The (110) surface of MgHf3N (space group Cmcm) (12.5 Å film) was studied in HSE12s, where its work function equals 3.24 eV.
Neutral antisite Ir on the Ti sublattice in rhombohedral Ti$_3$Nb$_3$Ir$_2$ (space group R32, rhombohedral) (32-atom supercell, referenced to the pure elements) was studied in HSE06 (remark: doubtful: it includes the strain energy of another functional's geometry), where its formation energy equals -0.50 eV.
Within mBEEF, a Cd-for-Cu substitution in trigonal CaCuAs (space group P31m, trigonal) (substituted fraction x = 1/9) (remark: doubtful: it includes the strain energy of another functional's geometry) is found to have a substitution energy of 0.53 eV.
hexagonal molybdenum phosphide (space group P-6m2, hexagonal) was studied in PBEsol, where its density of states within about 0.4 eV of the Fermi level equals 0.396 states/eV per atom.
Within r²SCAN+D3(BJ), SbSe2 (space group C2/m) is found to have a hole mass (harmonic mean over directions) of 0.244 m_e.
The (11-20) surface of Cd3HgS2Te2 (space group P3m1) (10.9 Å film) was studied in r²SCAN+D3(BJ), where its electron affinity equals 4.09 eV.
A Ti-for-Al substitution (site 2 of 3) in orthorhombic aluminum tetraoxycarbide (space group Cmc2$_1$, orthorhombic) (substituted fraction x = 1/24) was studied in GW (G0W0 from r²SCAN), where its theoretical widest gap near the Fermi level equals 3.457 eV and its theoretical gap between filled and empty levels equals 1.879 eV.
The (101) surface of tetragonal HfTi$_2$Si$_2$ (space group P4/mbm, tetragonal) (film 7.5 angstroms in thickness) was studied in PET-OMat-S (machine-learned potential), where its surface energy equals 2.27 J/m2.
Within PET-MAD-S 1.6 (machine-learned potential), Ge substituting for Ga (5-fold site) in Ca2Zn4Ga3Al (space group C222) (1 in 9) is found to have a substitution energy of -0.12 eV.
The (10-10) surface of trigonal Ba$_2$TiMnSe$_6$ (space group P-3m1, trigonal) (film 18.0 angstroms in thickness) was studied in HSE06 (remark: not the ground state), where its density of states within about 0.2 eV of the Fermi level equals 0.112 states/eV per atom, its spin polarisation near the Fermi level equals 73.35 % and its largest spin moment on one atom equals 3.523 μB.
A Ge-for-Al substitution (next to 12 Al) in cubic AuAl$_7$ (space group Fm-3m, cubic) (substituted fraction x = 1/56) was studied in vdW-DF2 (remark: doubtful), where its density of states within about 0.4 eV of the Fermi level equals 0.417 states/eV per atom.
tetragonal Zr$_5$Zn$_4$Ga (space group P4/mmm, tetragonal) was studied in SG4 (remark: doubtful: it includes the strain energy of another functional's geometry), where its formation energy equals -0.34 eV/atom.
Within r2SCAN, the (11-20) surface of rhombohedral In$_5$N$_3$P$_2$ (space group R3m, rhombohedral) (film 7.5 angstroms in thickness) is found to have an ionization potential of 5.36 eV.
Within HSE06, the (100) surface of Pd2Au8Al (space group C2/m) (13.8 Å film) (remark: doubtful: it includes the strain energy of another functional's geometry) is found to have a surface energy of 1.20 J/m2.
Within PET-MAD-S 1.6 (machine-learned potential), tetragonal HfPt$_2$Si$_2$ (space group I4/mmm, tetragonal) is found to have a formation energy of -0.73 eV/atom.
Within r2SCAN, tetragonal TiNb$_2$Sn (space group P4$_2$/mmc, tetragonal) is found to have a lattice constant a of 5.244 Å and a lattice constant c of 5.357 Å.
Rb2SrZn2Se3S (space group Cm) was studied in r2SCAN, where its electron effective mass equals 0.27 m_e.
Within HSE03, hcp barium (space group P6$_3$/mmc, hexagonal) is found to have a density of states within about 0.2 eV of the Fermi level of 1.387 states/eV per atom and a mean Fermi velocity of 2.754 10⁵ m/s.
Within PBEsol, tetragonal Ta$_4$PtNi (space group P4/mcc, tetragonal) (remark: without LO-TO splitting) is found to have a highest zone-center phonon of 304 cm-1.
The (010) surface of orthorhombic thallium manganese chloride (space group Pnma, orthorhombic) (film 3.8 angstroms in thickness) was studied in PBEsol, where its ionization potential equals 5.86 eV.
A neutral B interstitial in tetragonal Ba$_2$La$_4$Sb$_3$O$_2$ (space group I4/mmm, tetragonal) (33-atom supercell, referenced to the pure elements) was studied in r2SCAN, where its formation energy equals 1.65 eV.
Within HSE06, a (0001) film of IrZn2Ge (about 8 Å thick (on the ordered crystal's own axes), with Cd for the outermost Zn) is found to have a theoretical band gap of 0.00 eV.
Within LAK, tetragonal LaPrMo$_4$Si$_4$C$_2$ (space group I4/mmm, tetragonal) is found to have a density of states within about 0.4 eV of the Fermi level of 0.438 states/eV per atom.
Within r2SCAN, a neutral Li interstitial in trigonal CsRbTeF$_6$ (space group P3, trigonal) (supercell size: 27 atoms) is found to have a net spin moment of the cell of 1 μB and a largest spin moment on one atom of 0.228 μB.